Computed values

With r2SCAN+rVV10, we obtain for the reaction SiH2Cl2(g) → SiH2Cl* + Cl* (dissociative adsorption) at the two atoms of one dimer (bare Ge and bare Ge) on H-terminated Si(001)-(2×1) except at the reaction site (2.36 nm² supercell) a length of the new Si-Ge bond in the product of 2.37 Å and a length of the new Cl-Ge bond in the product of 2.19 Å.

Calculations on the reaction SiHCl3(g) → SiHCl2* + Cl* (dissociative adsorption) at the two atoms of one dimer (bare Ge and bare Ge) on otherwise Cl-covered Ge(001)-2×1 (2.56 nm² cell) with r2SCAN+rVV10 yield a length of the new Si-Ge bond in the product of 2.40 Å and a length of the new Cl-Ge bond in the product of 2.17 Å.

With r2SCAN+rVV10, we obtain for the reaction SiH3CH3(g) → SiH2CH3* + H* (dissociative adsorption; SiH2CH3 goes to the Ge atom and H to the Si atom) at the two atoms of one dimer (bare Si and bare Ge) on clean Si0.75Ge0.25(001)-(2×1), coherently strained to the Si lattice constant (−1.0%) (2.36 nm² supercell) (remark: one random arrangement of the alloy) a length of the new Si-Ge bond in the product of 2.38 Å and a length of the new H-Si bond in the product of 1.49 Å.